According to rev-vdW-DF2, Rh(CH3C(O)CC(CH3)O)(acac)2 adsorbed on Al/Rh-terminated RhAl(110) (acac: acetylacetonate) (remark: the surface itself rearranges; close to its periodic image, so may depend on the cell's size) has a r_max(Rh–O), adsorbate-internal bonds of 2.32 Å, a r_max(C–O), adsorbate-internal bonds of 1.49 Å and a d(Rh–C) in the adsorbate of 2.00 Å.